{"formula": "β-platinum diiodide", "sg": "No. 14", "case": "no spin", "expt.": "PtI2 (P21/c): density 7.65 g/cm³; PtI2 (phase not stated): cohesive energy 2.87 eV per atom (heats of formation)", "xc": "r²SCAN+rVV10", "density [g/cm³]": 7.68, "cohesive energy [eV/atom]": 3.18}
{"formula": "tetragonal CoMnSi2N4", "sg": "No. 82", "xc": "r²SCAN", "density [g/cm³]": 4.56, "energy above competing phases [meV/atom]": 17, "cohesive energy [eV/atom]": 5.43}
{"formula": "tetragonal Cs3TaO4", "sg": "No. 121", "xc": "r²SCAN", "density [g/cm³]": 5.14, "cohesive energy [eV/atom]": 5.06}
{"formula": "hexagonal Hf3Ge2B4", "sg": "No. 187", "case": "no spin", "xc": "PBE", "density [g/cm³]": 10.18, "cohesive energy [eV/atom]": 6.48, "states at Fermi level [per eV per atom]": 0.13}
{"formula": "hexagonal YbAcBe2Si2", "sg": "No. 194", "xc": "r²SCAN", "density [g/cm³]": 6.61, "energy above competing phases [meV/atom]": -1, "cohesive energy [eV/atom]": 4.25, "states at Fermi level [per eV per atom]": 0.87}
{"formula": "monoclinic C4OS5", "sg": "No. 4", "xc": "r²SCAN+D4", "density [g/cm³]": 1.99, "energy above competing phases [meV/atom]": 301}
{"formula": "tetragonal ScTa5Pt2", "sg": "No. 115", "xc": "PBE", "density [g/cm³]": 15.76, "energy above competing phases [meV/atom]": 86, "cohesive energy [eV/atom]": 7.41, "states at Fermi level [per eV per atom]": 0.59}
{"formula": "trigonal CrThRuO6", "sg": "No. 163", "xc": "r²SCAN+rVV10", "density [g/cm³]": 7.13, "energy above competing phases [meV/atom]": 68, "cohesive energy [eV/atom]": 6.28}